DFT results

compound; space group; method; result; observed
manganese beryllium silicide Mn2BeSi3; No. 123; DFT (r2SCAN); "density 5.31 g/cm³; energy above competing phases 43 meV/atom; cohesive energy 4.27 eV/atom; states at Fermi level 0.18 per eV per atom"; -
Nb2PdSn2 intermetallic; No. 57; DFT (PBEsol); "density 9.19 g/cm³; states at Fermi level 0.55 per eV per atom"; -
Mo3BN5; No. 1; DFT (r2SCAN); "density 5.96 g/cm³; energy above competing phases 84 meV/atom; cohesive energy 5.88 eV/atom; states at Fermi level 0.10 per eV per atom"; -
SrCaAlAsO6; No. 8; DFT (r2SCAN); "density 5.19 g/cm³; energy above competing phases 112 meV/atom; cohesive energy 5.40 eV/atom"; -
Hf5Fe2Cu intermetallic; No. 156; DFT (r2SCAN); "density 12.44 g/cm³; energy above competing phases 55 meV/atom; cohesive energy 5.73 eV/atom; states at Fermi level 0.62 per eV per atom"; -
zinc indium phosphide Zn4InP5; No. 62; r2SCAN+rVV10; "density 4.49 g/cm³; energy above competing phases 39 meV/atom; cohesive energy 2.96 eV/atom"; -
Cr4BO8; Pnma; r2SCAN+U; "density 4.78 g/cm³; energy above competing phases 10 meV/atom; states at Fermi level 0.29 per eV per atom"; -
Sc4As2S3; No. 12; r2SCAN+rVV10; "density 3.78 g/cm³; energy above competing phases 16 meV/atom; states at Fermi level 0.06 per eV per atom"; -
GaSnNO4; No. 31; r2SCAN+rVV10; "density 4.92 g/cm³; energy above competing phases 70 meV/atom; cohesive energy 4.81 eV/atom"; -
calcium platinum telluride CaPtTe; No. 216; r2SCAN+rVV10; "density 8.37 g/cm³; energy above competing phases 221 meV/atom; cohesive energy 4.69 eV/atom; states at Fermi level 0.01 per eV per atom"; -
zavaritskite (BiOF); P4/nmm; DFT (r2SCAN); "density 8.88 g/cm³; energy above competing phases 23 meV/atom; cohesive energy 3.92 eV/atom"; density = 9.21 g/cm³ (zavaritskite, calculated from X-ray cell)
La2Be2ZrO7; P-421m; DFT (r2SCAN); "density 5.32 g/cm³; cohesive energy 6.84 eV/atom"; -